DFT results

When BeRu₄Hf₂As (P4/mmm) is calculated with r²SCAN, the formation energy is -0.5 eV per atom.
We ran r²SCAN+rVV10 on SnCs₂SiTe₄ (I4̄2m) and found that its formation energy is -0.7 eV per atom.
When MnCoNiGe (F-43m) is calculated with PBEsol, the formation energy is -0.2 eV per atom.
When ReOs3B (P-3m1) is calculated with r²SCAN, the formation energy is -0.1 eV per atom.
We ran r²SCAN on nitrate of soda (NaNO₃) (Cmcm) and found that its formation energy is -0.9 eV per atom. Measurements on NaNO3 (R-3c) find a formation enthalpy of -467.9 kJ/mol (298 K).
We ran r²SCAN on RhNaAs (I4/mmm) and found that its formation energy is -0.5 eV per atom.
We ran r²SCAN on magnesium ditelluride (MgTe₂) (Pnnm) and found that its formation energy is -0.7 eV per atom.
We ran r²SCAN on Li₄N₃Cl₃ (C2/m) and found that its formation energy is -1.3 eV per atom.
We ran PBE on PtLuSi (P6̄2m) and found that its formation energy is -1.1 eV per atom.
When Fe₃LiO₆ (R3) is calculated with r²SCAN+U, the formation energy is -1.5 eV per atom.
When cadmium metavanadate (CdV₂O₆) (Cmce) is calculated with r²SCAN+rVV10, the formation energy is -2.3 eV per atom.
We ran r²SCAN on Be₂Ir₂La (I4/mmm) and found that its formation energy is -0.7 eV per atom.